DFT results

Q: What does r2SCAN give for Sr8AgN4 (space group R-3m)?
A: The formation energy is -0.65 eV/atom.

Task: estimate the HSE06 result for RhIn3 (space group P42/mnm) (remark: doubtful: it includes the strain energy of another functional's geometry).
Answer: formation energy -0.48 eV/atom